[rev-vdW-DF2] ring-opening step cyclo[C(C)CHCHCHCHCH]* -> CHCHCHCHCHCC* on the Mo(110) surface (remark: not checked against measurements): reaction energy with each species adsorbed separately = -0.31 eV
[rev-vdW-DF2] bond scission of adsorbed CH3NC that gives CH2NC* and H* on tungsten (110) (remark: not checked against measurements): reaction energy with each species adsorbed separately = 0.00 eV